Within r2SCAN+rVV10, rhombohedral RhSb3S8 (space group R-3m) (T/K = 300) is found to have a third-order anharmonic force in classically sampled thermal configurations as a percent of the harmonic force of 17, a four-phonon percentage of the total scattering rate of heat-carrying phonons of 4 and a wave-like tunneling share of κ_L in percent of 4. Within r2SCAN+rVV10, triclinic PdAuF6 (space group P-1) (T/K = 300) is found to have a third-order anharmonic force in classically sampled thermal configurations as a percent of the harmonic force of 19, a four-phonon percentage of the total scattering rate of heat-carrying phonons of 17 and a wave-like tunneling share of κ_L in percent of 8. hexagonal PdO2 (space group P63mc) (T/K = 300) was studied in r2SCAN+rVV10, where its third-order anharmonic force in classically sampled thermal configurations as a percent of the harmonic force equals 12, its four-phonon percentage of the total scattering rate of heat-carrying phonons equals 7 and its wave-like tunneling share of κ_L in percent equals 0.00. Within r²SCAN, rhombohedral Mg2Sc3CrS8 (space group R-3m) (T/K = 600) is found to have a third-order anharmonic force in classically sampled thermal configurations as a percent of the harmonic force of 26, a four-phonon percentage of the total scattering rate of heat-carrying phonons of 11 and a wave-like tunneling share of κ_L in percent of 8. monoclinic In2AlAsSe3 (space group Cm) (T/K = 300) was studied in r2SCAN+rVV10, where its third-order anharmonic force in classically sampled thermal configurations as a percent of the harmonic force equals 18, its four-phonon percentage of the total scattering rate of heat-carrying phonons equals 18 and its wave-like tunneling share of κ_L in percent equals 1. Within r²SCAN, orthorhombic MgPd3O6 (space group Cmmm) (T/K = 600) is found to have a third-order anharmonic force in classically sampled thermal configurations as a percent of the harmonic force of 18, a four-phonon percentage of the total scattering rate of heat-carrying phonons of 16 and a wave-like tunneling share of κ_L in percent of 4. rhombohedral RuIrF6 (space group R-3) (T/K = 600) was studied in r²SCAN, where its third-order anharmonic force in classically sampled thermal configurations as a percent of the harmonic force equals 24, its four-phonon percentage of the total scattering rate of heat-carrying phonons equals 18 and its wave-like tunneling share of κ_L in percent equals 6. Within r2SCAN+U, Mg8Mn3O11 (space group R-3m) (at 600 K) is found to have a third-order anharmonic force in classically sampled thermal configurations as a percent of the harmonic force of 19 and a four-phonon percentage of the total scattering rate of heat-carrying phonons of 17.